First-principles data

alpha-quartz SiO2 in P3221, interstitial F next to interstitial H, charge -1, spin 1/2, about C1 symmetry, nucleus: F with 1 Si at 1.70 Å, part of the defect, 2.55 Å from the atom with the most spin; HSE06 (remark: this charge is never the stable one; in a test radical the isotropic part was over 25% off the all-electron value); Fermi contact hyperfine constant for ¹⁹F: 10.2 MHz; anisotropic ¹⁹F hyperfine constant b (A∥ = a + 2b): 21.4 MHz
ZnInGaO4 in R3m, phosphorus atom occupying an oxygen lattice site, ordered model, (3 Ga + 1 Zn)-coordinated O site, charge +1, P relaxed off the site; PBEsol (partly with r2SCAN force constants) + T-matrix (remark: not checked against measurements; the defect's scattering is probably a little low; a weak resonance can come from the cell's size; the real, disordered material conducts heat much less well); resonance frequency for phonon scattering: 2.1 THz
fluorinated (-111) surface of monoclinic HfO2 with 18.3 F atoms per nm², reaction Hf* + 4 F* + 4 NH3(g) → Hf vacancy + Hf(NH2)4(g) + 4 HF(g) at a top Hf atom (originally bonded to already come out onto the surface, 6.3 Å from its site, and has 6 F), in a rebuilt form of the surface, 1.31 nm² cell; RPBE//r2SCAN+rVV10 (remark: r2SCAN+rVV10 missed its lab check on which materials etch; the surface has many rebuilt forms, and lower ones may exist; the surface is metastable, as it has a lower form); ΔE_overall per atom removed: 6.07 eV
Ru(10-11) with one Ru atom 2.3 Å below the surface replaced by Cl; rev-vdW-DF2; Cl height above the topmost atoms of the clean surface: -2.87 Å; Δr(Cl) relative to the lattice site: 0.60 Å; d_min(Cl–Ru): 2.33 Å; Cl Bader charge: -0.42 e; maximum atomic displacement d_max in the host: 0.08 Å